Simulation summary

| Formula | Case | Theory | Remark | Co 2p3/2 core-level binding energy (CLBE, Fermi-level reference, aligned to one measured peak) [eV] |
|---|---|---|---|---|
| adsorbate-free Co(0001) | surface Co atom (bonded to 9 Co, and to O and C of the adsorbate; level with the adsorbate-free surface's top heavy atom; one of 2 alike) beside reacted Mo(CO)6 (split into C5MoO5 (on Co) and CO (on Co)), θ = 1.19 nm⁻² | PBEsol ΔSCF on r2SCAN+rVV10 geometries | its lab check passed, but had no case like this; its calibration, in a metal, may not carry over; other products may be lower; about the mean of a spin-split line | 778.19 |